Computed values

According to DD-r²SCAN, Fe on Y's site in cubic Y2O3 [Ia-3] (on the Y site with 6 O neighbours at a mean 2.28 Å, net spin 4 μB at charge +1 and 5 μB at charge 0) (remark: the host also self-traps holes; such values missed their lab check) has a vertical optical emission energy, defect to valence band, charge 0 before capture of 0.24 eV and a vertical optical ionization energy, hole to the valence band, initial charge state +1 of 2.53 eV.

According to r²SCAN on HSE06 geometries, B on Si's site next to O on N's site in Si2N2O [Cmc21] (charge +1, spin 1/2, about C1 symmetry, nucleus: O with 2 Si at 1.61 to 1.66 Å, 2.73 Å from the atom with the most spin) (remark: in a test radical the isotropic part was over 25% off the all-electron value) has a Fermi contact hyperfine coupling a_iso of ¹⁷O of -8.50 MHz and an axial component of the ¹⁷O hyperfine tensor, (A∥ − A_iso)/2 of -4.89 MHz.

At the HSE06 level, interstitial-type F defect near the boundary of non-crystalline Al2O3 on non-crystalline InGaZn4O7 (3.7 Å into the amorphous Al2O3 from interface 1, bonded to 1 Al at charge +1, bonded to 2 Al at charge -1) (remark: one site in one model; a metastable level; the glass itself may hold the carrier; this method missed its lab check) shows a 0/-1 trap level above the valence band edge of amorphous InGaZn4O7 of 0.57 eV, an energy from the 0/-1 transition level up to the amorphous InGaZn4O7 CBM of 1.90 eV, a 0/-1 trap level above the valence band edge of amorphous Al2O3 of 0.64 eV and an energy from the 0/-1 transition level up to the amorphous Al2O3 CBM of 4.80 eV.

At the RPBE on rescaled r²SCAN geometries level, a free-standing 0.76 nm thick (111) film of CoSi [P2_13, No. 198] (12 atomic layers, unlike faces with the top one Co-terminated and cut 0.71 Å above the next Si layer, with 3 N atoms/nm² adsorbed in an ordered layer on the top face, 300 K, current along [10-1]) (remark: not checked against measurements; functionals differ widely on its moments) shows a ballistic conductance per unit width of 1.93 G₀/nm, a Sharvin conductance per unit cross section G_Sh/A of 0.194 ×10¹⁵ S/m², a per-area ballistic conductance ratio (G/A)/(G/A)_bulk of 2.57, a conductivity normalised by its bulk value at the same constant τ of 1.79, a percentage of ballistic conductance carried by majority-spin electrons of 49 % and a ballistic conductance relative to the clean film along the same crystal direction of 0.724.

According to RPBE ΔSCF on r²SCAN+rVV10 geometries, an F atom (in C5HF6O2; bonded to C; one of 6 alike) of reacted hexafluoroacetylacetone (enol) (split into C5HF6O2 (on Ta) and H (on Ta)) on bare θ-TaN(0001), ending in Ta (coverage 1.12 per nm²) (remark: its lab check passed, but had no case like this; the surface is metastable, as it has a lower form; other products may be lower) has a F 1s binding energy (referenced to the Fermi level, calibrated to one measured line) of 687.09 eV.

According to HSE06-D3//r²SCAN+rVV10, hexafluorobutadiene adsorbed on Si0.5Ge0.5(100), with OH on each dimer's Si and H on its Ge, on alternate sides of the row (coverage 0.82 per nm², intact) (remark: not checked against measurements; one random arrangement of the alloy; at best metastable, as a reacted form is lower in r2SCAN+rVV10) has an electronic adsorption energy ΔE_ads, exothermic negative of -0.42 eV.

At the HSE06 at r²SCAN's lattice level, the N–N complex (N_{O}–N_{O}) in bixbyite Sc2O3 (charge +2, C2 symmetry, local vibrational mode: the only one, mainly a stretch of N-N) (remark: its lab check passed, but had no case like this) shows a harmonic wavenumber ν̃ of 1537 1/cm.

At the rev-vdW-DF2 level, the band of the C-H stretch of CH2 bonded to two Mo and O (the higher in wavenumber of 2 such; one mode per cell) at the reacting site after the step OMe* → H2C=O* + H* (earlier: OMe is adsorbed alone) on bare Mo(110) (1.1 nm² cell) (remark: the product may have lower forms) shows a mean internuclear distance r of the bonds taking part in the stretch of 1.106 angstrom.

According to r²SCAN, Si at the Σ11 (332)[1-10] symmetric tilt grain boundary of fcc Cu (substituting on the most open Cu site, one solute atom per 1.20 nm²) (remark: this method missed its lab check) has a segregation energy ΔE_seg from a bulk Cu substitutional site (negative if bound) of 0.01 eV.

At the r²SCAN ΔSCF level, an O atom (neighbours Ga at 1.91 Å (which has 3 O), Ga at 1.98 Å (5 O), Zn at 2.03 Å (4 O), In at 2.29 Å (6 O); 2.97 Å from the defect) at an O vacancy (charge 0; the missing O was bonded to 1 In, 1 Ga and 1 Zn; nearest metals Ga at 1.6 Å, In at 1.6 Å, Zn at 2.0 Å, In at 3.3 Å and Zn at 3.4 Å) in amorphous InGaZnO_x (In/Ga/Zn molar ratio 2/1/2) (remark: not checked against measurements; a learned potential made the glass) shows an O 1s BE shift vs. mean O BE of the defect-free film of 0.42 eV.

At the HSE06 level, Cl on O's site next to N on O's site in monoclinic ZrO2 [P21/c] (charge +1, spin 1/2, on the O site with 3 Zr at a mean 2.09 Å and the O site with 3 Zr at a mean 2.09 Å, about C1 symmetry, nucleus: Zr with 6 O at 2.06 to 2.30 Å and 1 N at 2.16 Å, 2.16 Å from the atom with the most spin) (remark: this charge is never the stable one) shows a ⁹¹Zr quadrupole coupling constant C_Q of -23.7 MHz, an electric field gradient asymmetry parameter of 0.51, a local spin population from Voronoi analysis of 0.007 electrons, an integrated s spin density inside the atomic PAW sphere of -0.002 electrons, an atomic d spin population ρ_d (PAW sphere) of -0.001 electrons and a N_f↑ − N_f↓ in the atom's PAW sphere of 0.001 electrons.

According to r²SCAN molecular dynamics, one impact of a neutral 25 eV Ne atom on amorphous SiO2 surface with a free OH density of 1.4 nm⁻² (incident along the normal, aimed at a point 0.1 Å from the highest Si atom, on a line that passes 1.28 Å from O at the top and 1.96 Å from H 0.1 Å above the top, slab at 0 K) (remark: not checked against measurements; the total energy wasn't well conserved; one trajectory, not a mean; a learned potential made the glass) has a reflected Ne kinetic energy of 7.78 eV and a scattered Ne energy normalized to its incident energy of 31.1 %.

According to r²SCAN-D4//ωB97X-D3(BJ), the gas-phase protolysis IrCl(CO)3 + HI → IrI(CO)3 + HCl (remark: the same calculation in ωB97M-V missed its lab check on transition metals' reaction enthalpies) has a ΔH_r(T = 298 K) of -32.8 kJ mol⁻¹.

At the LAK on r²SCAN geometries level, an O atom (of a hydroxyl; neighbours Zn at 2.08 Å (which has 5 O), In at 2.23 Å (6 O), In at 2.28 Å (7 O); H at 0.973 Å; 0.97 Å from the defect) at interstitial H (charge +1; as a hydroxyl; nearest metals Zn at 2.5 Å, In at 2.7 Å, Zn at 2.7 Å, In at 2.8 Å and Ga at 3.1 Å) in amorphous In-Ga-Zn oxide (In:Ga:Zn = 2:3:1) (remark: such values missed their lab check; a learned potential made the glass; includes a lasting rearrangement of the glass) shows a NQCC C_Q for ¹⁷O of -5.26 MHz and a quadrupolar asymmetry parameter η_Q of 0.18.

At the r²SCAN level, a Fe-on-Al substitution (Fe_{Al}) in zinc-blende AlSb (neutral, 5 unpaired electrons) shows an off-center displacement of Fe of 0.00 angstrom.

At the harmonic transition-state theory on RPBE//rev-vdW-DF2 level, the reaction Zr(cyclo[C(CH3)CHCCHCH])(MeCp)* → Zr(MeCp)* + cyclo[C(CH3)CHCCHCH]* on Al-terminated D023-ZrAl3(110) (remark: the saddle has no imaginary mode on a rigid slab; the barrier may be too low, as DFT didn't follow the whole path; DFT didn't follow the whole path) shows a log10 of the site-normalized backward rate constant in s⁻¹ at unit coverages, 300 °C of 3.7.

According to DD-r²SCAN, the vacancy–Zn complex (V_{N}–Zn_{Ga}) in wurtzite GaN [P6_3mc, No. 186] (net spin 1 μB at charge +1 and 0 μB at charge 0) (remark: one charge is never the lowest (negative U); such values missed their lab check) has a vertical optical emission energy, conduction band to defect, charge +1 before capture of 1.58 eV, a vertical absorption energy for exciting an electron from the defect at charge 0 to the conduction band of 3.43 eV, a vertical optical emission energy, defect to valence band, charge 0 before capture of 0.26 eV and a vertical optical ionization energy, hole to the valence band, initial charge state +1 of 2.11 eV.

According to r²SCAN+rVV10, wurtzite GaN with Ca on 4.17% of the cation sites and Ge on 4.17% of the cation sites (stress-free, one quasi-random Ga44Ca2Ge2N48 cell, uniform polarization reversal through the layered hexagonal structure) has a transition-state cell volume normalised by the number of cation sites of 22.47 Å3, a c/a (TS) of 1.403 and a theoretical VBM–CBM gap (at the transition state) of 1.72 eV.

According to r²SCAN with a full core hole, an O atom (neighbours Zn at 1.92 Å (which has 3 O), Zn at 1.93 Å (4 O), Zn at 1.97 Å (4 O), Zn at 2.13 Å (5 O); 3.31 Å from the defect) at an O vacancy (charge +2; the missing O was bonded to 1 In and 3 Zn; nearest metals Zn at 2.3 Å, In at 2.4 Å, Zn at 2.8 Å, Zn at 2.9 Å and Zn at 3.0 Å) in amorphous In-Zn-O with In:Zn = 1:2 (1 eV broadening, energy scale calibrated to ZnO's measured peak) (remark: not checked against measurements; a learned potential made the glass) has an O K-edge XANES peak height (absolute cross section, peak 1 of 3) of 1.00 Mb, an oxygen K-edge photoabsorption cross section at peak 2 of 3 of 0.78 Mb and an absolute height of the 3rd of 3 oxygen K-edge absorption peaks of 0.37 Mb.

According to HSE06 on r²SCAN geometries, an O atom (bonded to 1 In and 2 Ga; 3.63 Å from the defect) at interstitial H (charge +1; as a hydroxyl; nearest metals Ga at 2.4 Å, Ga at 2.7 Å, In at 2.8 Å, In at 2.8 Å and In at 2.8 Å) in amorphous In-Ga-O with In:Ga = 1:1 (remark: such values missed their lab check; a learned potential made the glass) has a NQCC C_Q for ¹⁷O of 4.18 MHz.

According to HSE06 on r²SCAN geometries, interstitial Na at the Zn core of the 30° Shockley partial in ZnTe [F-43m] (Burgers vector 1/6⟨112⟩, line along ⟨110⟩, glide plane (111), core structure: glide set, unreconstructed, one defect per 17.3 Å of line) (remark: the same calculation in r2SCAN missed its lab check in Si; the core shifts or is rebuilt, so it depends on the defects' spacing; includes the potential of a charged line, which depends on the cell) has a defect–dislocation binding energy at midgap E_F, q = -1 at the core and q = +1 in the bulk, positive for attraction of 0.15 eV and a dislocation binding energy of the defect with charge +1, positive if attractive of -0.08 eV.

According to rev-vdW-DF2, CCO on the Al/Cu-terminated η2-CuAl(001) surface, with a the longest and b the shortest cell axis has a net charge of the adsorbed species by Bader analysis of -1.67 e, a work function shift on adsorption at 1 adsorbate per 1.23 nm² of 0.32 eV and a largest harmonic frequency of the adsorbed species of 1935 1/cm.

According to rev-vdW-DF2, an ordered monolayer of the carboxylic acid C12H24O2 (R-COOH → RCOO* + ½ H2, R = undecyl) on bare Rh(111) (5.36 molecules per nm², 1 per cell) (remark: this kind of calculation missed its lab check) has a monolayer thickness d between the uppermost atoms of the uncoated substrate and of the molecules, neglecting H of 16.7 angstrom.

At the r²SCAN+rVV10 level, an α-In2Se3-type monolayer of Ga2Se2Te (Se-Ga-Te-Ga-Se from the bottom) (in a form with both metals fourfold, on its own relaxed lattice) (remark: not checked against measurements; rough, as the gap is nearly or fully closed; the gap closes away from the polar form, so it's sensitive to the k-mesh; the polar form is unstable) shows an energy measured from that of the polar configuration of -88.27 meV per 5-atom cell.

At the DD-PBE0 on HSE06 geometries level, the Cu–Al complex (Cu_{i}–Al_{Hf}) in monoclinic HfO2 (charge +1, spin 1/2, about C1 symmetry, nucleus: Al with 5 O at 1.79 to 2.13 Å and 1 Cu at 2.49 Å, part of the defect, 2.49 Å from the atom with the most spin) shows a ²⁷Al quadrupolar coupling constant of 6.54 MHz and a local spin population from Voronoi analysis of -0.004 electrons.

According to HSE06 on r²SCAN geometries, a Ga atom (bonded to 4 O; to 5 O without the defect; 2.47 Å from the defect) at interstitial H (charge -1; as H on metal; nearest metals In at 1.8 Å, Ga at 2.5 Å, Ga at 2.8 Å, Ga at 2.9 Å and Ga at 3.0 Å) in amorphous In-Ga-O with In:Ga = 2:1 (remark: such values missed their lab check; a learned potential made the glass; usually not the lowest form at this charge; includes a lasting rearrangement of the glass) has a ⁷¹Ga C_Q of -17.1 MHz.

According to transition-state theory with Eckart tunneling on r²SCAN-D4//ωB97X-D3(BJ), the gas-phase oxidative addition Pt(CH3)2(COD) + GeH4 → PtH(GeH3)(CH3)2(COD) (cod: 1,5-cyclooctadiene) (remark: the same calculation in ωB97M-V missed its lab check on rates; may be far slower at low pressure) has a common logarithm of the high-pressure limiting rate coefficient in cm³ molecule⁻¹ s⁻¹ at 100 °C of -23.3, a common logarithm of the high-pressure limiting rate coefficient in cm³ molecule⁻¹ s⁻¹ at 200 °C of -21.4, a common logarithm of the high-pressure limiting rate coefficient in cm³ molecule⁻¹ s⁻¹ at 300 °C of -20.2 and a common logarithm of the high-pressure limiting rate coefficient in cm³ molecule⁻¹ s⁻¹ at 400 °C of -19.3.

According to PBEsol at r²SCAN's lattice, the H–vacancy complex (H_{i}–V_{As}) in zinc-blende AlAs (charge 0, C2v symmetry, local vibrational mode: the highest of 7, an asymmetric Al-H-Al stretch) (remark: the cell may be too small; may depend on the cell's size and k-points; rough, as the stretch pulls hard on its neighbours) has a harmonic wavenumber ν̃ of 1146 1/cm.

According to r²SCAN, the O–O complex (O_{i}–O_{N}) in β-Si3N4 (on the N site with 3 Si neighbours at a mean 1.73 Å, net spin 1 μB at charge 0 and 0 μB at charge -1) (remark: from an extrapolated curve; such barriers missed their lab check, and real ones can be far lower) has a nonradiative electron capture barrier in the Marcus approximation, charge state 0 before capture of 1.71 eV, a height of the crossing point above the initial-state minimum in the configuration coordinate diagram, hole capture at q = -1 of 0.06 eV and a hole capture barrier from Marcus theory (initial charge state -1) of 0.05 eV.

At the HSE06 on r²SCAN geometries level, an O atom (neighbours Ga at 1.86 Å (which has 5 O), Zn at 1.88 Å (3 O), In at 2.05 Å (5 O); 3.65 Å from the defect) at an O vacancy holding one H (charge +1; as H on metal; the missing O was bonded to 1 Ga and 3 Zn; nearest metals Ga at 1.8 Å, Zn at 2.1 Å, Zn at 2.4 Å, Zn at 2.5 Å and In at 3.2 Å) in amorphous In-Ga-Zn oxide (In:Ga:Zn = 3:2:1) (remark: such values missed their lab check; a learned potential made the glass) shows a NQCC C_Q for ¹⁷O of 5.34 MHz and a quadrupolar asymmetry parameter η_Q of 0.41.

At the r²SCAN+rVV10 + harmonic transition-state theory on rescaled r²SCAN geometries and vibrations level, Cl hopping between interstitial positions in NbC [Fm-3m, No. 225] (at rest Cl takes a site of C and pushes that atom out, under 1 bar of Cl2, as if the solution stayed dilute and no compound formed) (remark: not checked against measurements; the defect's cell may have distorted, which slightly raises its energy; the small cell strains the interstitial, raising its energy; the small cell strains the saddle, raising its energy; a lower path may have been missed; reaching this path from the most stable site may cost more) shows a log10 permeability in atoms/(m·s) at 100 °C of -127.5, a log10 permeability in atoms/(m·s) at 400 °C of -62.9 and a log10 permeability in atoms/(m·s) at 800 °C of -32.9.

According to LAK on r²SCAN geometries, a Ga atom (bonded to 4 O at 1.83 to 1.88 Å) in amorphous Ga-Zn-O with Ga:Zn = 2:1 (defect-free, quenched sample 7) (remark: such values missed their lab check; a learned potential made the glass) has a ⁷¹Ga C_Q of 11.2 MHz.